Calculated properties

SmMoO4 [I41/amd] | PBEsol | density of states within about 0.4 eV of the Fermi level 1.475 states/eV per atom | spin polarisation near the Fermi level 89.26 % | largest spin moment on one atom 5.377 μB
Sc3VRu4 [P4/mmm], Hf substituting for Sc (14-fold site), 1 in 12 | HSE12s | density of states within about 0.4 eV of the Fermi level 0.322 states/eV per atom
rocksalt americium phosphide, neutral P vacancy (VP), calculated in a cell of 32 atoms | LDA | density of states within about 0.4 eV of the Fermi level 2.063 states/eV per atom | spin polarisation near the Fermi level 95.11 % | net spin moment of the cell 98.71 μB | largest spin moment on one atom 5.818 μB
ScAgAl [P-62c, #190] | r²SCAN+D3(BJ)-ATM | density of states within about 0.4 eV of the Fermi level 0.442 states/eV per atom